Computed values

We ran HSE06-D3//r2SCAN+rVV10 on RuCp2 adsorbed on α-cristobalite SiO2(101) with 4.9 F per nm² (adsorbed as the whole molecule, 0.61 per square nanometre) (remark: not checked against measurements) and found that its E_slab+ads − E_slab − E_ads,free is -0.49 eV.

We ran HSE06-D3//r2SCAN+rVV10 on EtCOOH adsorbed on Si(100)-(2×1), with one H on each dimer atom (adsorbed as the whole molecule, 0.85 per square nanometre) (remark: not checked against measurements; at best metastable, as a reacted form is lower in r2SCAN+rVV10) and found that its E_slab+ads − E_slab − E_ads,free is -0.39 eV.

When adsorbed HfBr4 on bare Ru(0001) (adsorbed as the whole molecule, 0.99 per square nanometre) is calculated with r2SCAN+rVV10 (remark: this method missed its lab check), the E_slab+ads − E_slab − E_ads,free is -3.73 eV.

When benzotriazole adsorbed on amorphous HfO2 with 6.7 OH per nm² (coverage 0.84 per nm², intact) is calculated with RPBE-D3//r2SCAN+rVV10 (remark: not checked against measurements; one small patch, and a learned potential made the glass), the E_slab+ads − E_slab − E_ads,free is -1.26 eV.

We ran rev-vdW-DF2//r2SCAN+rVV10 on PH3 adsorbed on hydroxylated α-Al2O3(0001), with 15.3 bridging OH per nm² (coverage 0.73 per nm², intact) (remark: not checked against measurements) and found that its E_slab+ads − E_slab − E_ads,free is -0.30 eV.

We ran RPBE//rev-vdW-DF2 on the PtO2 adsorbate on Pt(111) (remark: the same calculation in rev-vdW-DF2 missed its lab check) and found that its chemisorption or physisorption energy (negative if bound) is -1.76 eV and its formation energy, ΔE_form, using solid Pt, H2O gas and H2 gas as references is 3.69 eV.